DFT results

SnPtTeSSe2, sheet | HSE | calculated widest gap near the Fermi level 1.593 eV | calculated gap between filled and empty levels 1.593 eV
orthorhombic Co6Fe4NiPt (Fmm2, no. 42) | GGA-PBE | calculated band gap 0.00 eV